Simulation summary

formula & space group & functional & remark & E_form [eV per atom] \\
\hline
rhombohedral Mg2Pd4AuBi & R-3m, No. 166 & r2SCAN meta-GGA & - & -0.47 \\
tetragonal BaAu3Si & P4/nmm, No. 129 & SOGGA & - & -0.55 \\
tetragonal HfTaSi & P4/nmm, No. 129 & DFT-LDA & doubtful: it includes the strain energy of another functional's geometry & -0.69 \\
Ru3PtNi2 & Pmma & SOGGA & doubtful: it includes the strain energy of another functional's geometry & 0.16 \\
Cu3Pd3In2SnSb & Pm & r2SCAN meta-GGA & - & -0.23 \\
monoclinic Pb2Ti4O9ClF & Cm, No. 8 & r2SCAN meta-GGA & - & -2.86 \\
monoclinic Pd8AgGa2 & C2/m, No. 12 & HSE06 hybrid DFT & doubtful: it includes the strain energy of another functional's geometry & -0.50 \\
TaRhCuNi3 & R3m & MACE-MPA-0 (machine-learned potential) & - & -0.24 \\
orthorhombic K2AgAuZrTe4 & C222, No. 21 & SevenNet-l3i5 (machine-learned potential) & - & -0.79 \\
cubic CaCu3Ge4O12 & Im-3, No. 204 & r²SCAN+rVV10 & - & -1.72 \\
orthorhombic Mn3Fe6Si2Ge & Immm, No. 71 & PET-OMat-S (machine-learned potential) & - & -0.28 \\
V3CrMn & Cmcm & HSE06 hybrid DFT & doubtful: it includes the strain energy of another functional's geometry & 0.30 \\
monoclinic TaW2Mo8 & C2/m, No. 12 & GGA-PBEsol & - & -0.05 \\
orthorhombic Sc4CS3 & Cmmm, No. 65 & HSE06 hybrid DFT & doubtful: it includes the strain energy of another functional's geometry & -1.80 \\
monoclinic Sn2TiS4Se2 & C2/m, No. 12 & DFT-LDA & doubtful: it includes the strain energy of another functional's geometry & -0.68 \\
orthorhombic La2CuPd5Ni4 & Cmmm, No. 65 & MACE-MPA-0 (machine-learned potential) & - & -0.42 \\
Ca2ScCuO6 & Fm-3m & GGA-PBEsol & - & -2.10 \\
monoclinic Zr2VTe6 & C2/m, No. 12 & HSE06+D3(BJ) & doubtful: it includes the strain energy of another functional's geometry & -0.82 \\
monoclinic Cd3Zn2TeSe4 & Cm, No. 8 & HSE06 hybrid DFT & - & -0.75 \\
rhombohedral Ti2Ru4PtAl3 & R3m, No. 160 & r²SCAN+SOC & doubtful: it includes the strain energy of another functional's geometry & -0.95 \\
tetragonal BaMgPtGe2 & I-4m2, No. 119 & SevenNet-0 (machine-learned potential) & - & -0.67 \\
Cd2SnSiP4 & Ama2 & GGA-PBEsol & - & -0.10 \\
Hf3Ti3Mo2N8 & P2/m & SOGGA & - & -1.54 \\
orthorhombic KAgCO3 & Pcca, No. 54 & GGA-PBEsol & - & -1.37 \\